DFT results

Formula	System	Method	Remark	Result
silicon (001) (clean, 2x1 reconstruction)	band of the scissor of PH2 bonded to Ge (one mode per cell) at the reacting site after the step PH3(g) → PH2* + H* (at the two atoms of one dimer (bare Ge and bare Ge)), cell area 2.4 nm²	r²SCAN+rVV10	the product may have lower forms	harmonic wavenumber 1080 cm-1; harmonic wavenumber with D in place of H 775 cm-1
bixbyite In₂O₃	point defect Cd_{In}, energetically preferred configuration in each charge state	HSE	the supercell may bias an open shell's anisotropy; not checked against measurements	transition level above the valence band top at a hydrostatic volume change of -1.5% (0/-1) 0.913 eV; transition level above the valence band top at a hydrostatic volume change of +1.5% (0/-1) 0.861 eV; transition level above the valence band top at -2% biaxial strain in the (001) plane in the most favourable orientation (0/-1) 0.890 eV; transition level above the valence band top at +2% biaxial strain in the (001) plane in the most favourable orientation (0/-1) 0.839 eV; transition level above the valence band top at -1% strain under uniaxial stress along [110] in the most favourable orientation (0/-1) 0.897 eV; transition level above the valence band top at +1% strain under uniaxial stress along [110] in the most favourable orientation (0/-1) 0.887 eV
OH-terminated m-HfO₂(-111) (terminal OH: 2.3 nm⁻², bridging OH: 2.3 nm⁻²)	Mo atom (in ClMoO2; bonded to 2 O and Cl, and to 2 O of the surface) of the adsorbed product of the step O-H* + MoO2Cl2 → O-MoO2Cl* + HCl, areal coverage of 0.76 per square nanometer	r²SCAN on r²SCAN+rVV10 geometries	the product may have lower forms; less sure, as electrons probably drifted into a level that the hole pulls down	Bader charge of Mo (with the core hole, counting its charge) 2.30 e; adsorbate's gain of Bader electrons with the core hole (which overstates the charge transfer) 0.61
a-Al₂O₃ slab with 7.2 surface OH per nm²	reaction O-H* + TiCl4 → O-TiCl3* + HCl, 1.11 nm² supercell	ωB97M-V//r²SCAN+rVV10	not checked against measurements; one patch of a glass that a learned potential made; other bonds change too; the slab has a lower form	reaction energy (from the separated reactants to the adsorbed products) -1.43 eV; reaction energy (from the separated reactants to the separated products) -1.02 eV; desorption energy of the gaseous product 0.42 eV
Sb-doped 3C-SiC (F-43m) with 3.12% of the C sites substituted (1.5×10²¹ cm⁻³)	regularly spaced neutral dopants, constrained to the pristine r2SCAN cell, no SO coupling	LAK on r²SCAN geometries	not checked against measurements	shift of the valence band edge on doping (aligned at the host's cores) 0.440 eV; spectral weight kept by the valence band edge 52 %; share of the valence band edge on Sb 27 %; shift of the conduction band edge on doping (aligned at the host's cores) -0.178 eV; spectral weight kept by the conduction band edge 97 %; share of the conduction band edge on Sb 4.7 %
[Bi(C₆H₅O₇)(H₂O)₄] (solvent: water)	distorted capped trigonal prismatic, singlet, ligand bound by 1 alcohol O and 2 carboxyl O, protonated at carboxyl O; ligand, in any protonation state: citrate	B3LYP-D4/C-PCM with no outer waters	-	highest harmonic wavenumber 3832 cm-1
elementary step CHCCCHO* + * → CCCHO* + CH* on Mo(110)	-	RPBE//rev-vdW-DF2	-	activation barrier from the adsorbed reactant 0.72 eV
InGaZnO₄ in the amorphous state	13 O atoms (those within 4 Å of the defect) at interstitial H (charge -1; as H on metal; nearest metals In at 1.8 Å, In at 1.8 Å, Ga at 2.7 Å, Ga at 3.1 Å and In at 3.2 Å)	r²SCAN	not checked against measurements; a learned potential made the glass; usually not the lowest form at this charge; without the cell's charged background, about 0.2 eV higher per unit of positive charge	mean initial-state O 1s binding-energy shift (relative to the same atoms without the defect) -0.06 eV